At the r²SCAN level, tetragonal NaCl2 [I4/mmm] shows a volume of 27 Å³ per atom.
At the r2SCAN+rVV10 level, orthorhombic LaNi [Cmcm] shows a volume of 22 Å³ per atom.
According to r2SCAN+D3(BJ), trigonal Bi2STeF2 [P3m1] has a calculated band gap of 1.5 eV.
According to r²SCAN, rhombohedral BaSr2V2O8 [R3m] has a volume of 15 Å³ per atom.
At the GGA-PBEsol level, PbB2ZrS5O [P1] shows a bulk modulus of 43 GPa.
According to GGA-PBEsol, monoclinic KSbSe2 [C2/c] has a calculated smallest direct gap of 1.181 eV.
According to GGA-PBEsol, hexagonal FrYO2 [P6_3/mmc] has a volume of 19 Å³ per atom.
At the GGA-PBEsol level, Ba3SrO8 [Imm2] shows a mean electronic relative permittivity of 3.068 and a long-wavelength refractive index (mean over directions) of 1.752.
According to GGA-PBEsol, tetragonal CaCo2Si2 [I4/mmm] (+2.4% (001) biaxial strain) has a lowest optical phonon at the zone centre (negative if imaginary) of 204.6 cm⁻¹.
According to HSE, tetragonal ordered CdS0.75Se0.25 [P-4m2] has a calculated smallest direct gap of 1.906 eV.
At the mBEEF level, orthorhombic Rb2TlAsO4 [Imm2] shows an energy of formation of -1.7 eV per atom.
At the rev-vdW-DF2 level, rhombohedral AlGeTe [R-3m] shows a bulk modulus of 30 GPa.
According to r²SCAN, Zr3WSi2 [Fmm2] has an energy of formation of -0.6 eV per atom.
According to HSE, Au2CrO2 [P-3m1] has a calculated band gap of 0.0 eV.
According to MS2, cubic CsRbSe [F-43m] has a calculated band gap of 2.2 eV.
According to HSE, Ga5P4Sb [Imm2] (+1% biaxial strain in the (100) plane, other dimensions held) (remark: without LO-TO splitting) has a top optical phonon of 373 cm⁻¹.